Crystal & Symmetry & Case & Method & Relative volume change [%] \\
\hline
InAlSe3 & R-3c & at 2 GPa & DFT (PBE) & -3.309 \\
La$_{2}$Y$_{2}$Si$_{3}$ & P$\bar{6}$m2 & pressurized to 4.5 GPa & r2SCAN meta-GGA & -7.398 \\
WMoS$_{2}$Se$_{2}$ & P3m1 & pressurized to 1 GPa & PBE+D3(BJ) & -1.798 \\
chalcopyrite-type ZnSnSb$_{2}$ & - & pressurized to 2 GPa & r2SCAN meta-GGA & -3.766 \\
Na$_{2}$AlBC$_{2}$ & P$\bar{6}$m2 & pressurized to 2 GPa & DFT (PBEsol) & -2.469 \\
PdCu$_{3}$InBi & P$\bar{6}$m2 & pressurized to 2 GPa & r2SCAN meta-GGA & -1.999 \\
In2PSb & R3m & at 8 GPa & DFT (PBE) & -12.26 \\
Tl$_{3}$Al & P$\bar{6}$m2 & pressurized to 1 GPa & DFT (PBE) & -3.092 \\
Sc$_{4}$AlN$_{5}$ & I4/mmm & pressurized to 5 GPa & DFT (PBE) & -2.339 \\
TaAl$_{2}$ & P6$_{2}$22 & pressurized to 16 GPa & DFT (PBEsol) & -9.303 \\
MoTiLi2O6 & P4/mmm & P = 10 GPa & DFT (PBE) & -4.931 \\
W$_{2}$Se$_{3}$Te & P3m1 & pressurized to 8 GPa & rev-vdW-DF2 & -10.84 \\